Formula; Space group; System; Theory; Remark; Result
(110)-oriented RhCo surface; P4/mmm; 9.2 Å slab; hybrid DFT (HSE06); doubtful: the run may have ended in a false, metastable or unconverged electronic or spin state; "density of states within about 0.2 eV of the Fermi level 0.467 states/eV per atom; spin polarisation near the Fermi level -36.98 %; largest spin moment on one atom 2.483 μB"
(110)-oriented Ba3O surface; Cmme; 9.0 Å slab; DFT (r2SCAN); -; density of states within about 0.2 eV of the Fermi level 1.188 states/eV per atom
(100)-oriented YAg2GaAl surface; P4/nmm; 8.3 Å slab; EV93; -; density of states within about 0.2 eV of the Fermi level 0.686 states/eV per atom
(10-10)-oriented TaMoFe4 surface; P-3m1; 8.1 Å slab; DFT (r2SCAN); doubtful; "density of states within about 0.2 eV of the Fermi level 1.016 states/eV per atom; spin polarisation near the Fermi level -7.57 %; largest spin moment on one atom 2.809 μB"
(100)-oriented W4Mo surface; I4/m; 3.5 Å slab; DFT-PBEsol; -; density of states within about 0.2 eV of the Fermi level 0.851 states/eV per atom
(110)-oriented Sr3Ca4Zn surface; P4/mmm; 13.7 Å slab; hybrid DFT (HSE06); -; density of states within about 0.2 eV of the Fermi level 0.887 states/eV per atom
(11-20)-oriented Ni6In2SnSb surface; P-6m2; 6.2 Å slab; DFT (LDA); -; density of states within about 0.2 eV of the Fermi level 0.726 states/eV per atom
AgIn4; I4/m; -; OFR2; -; density of states within about 0.2 eV of the Fermi level 0.450 states/eV per atom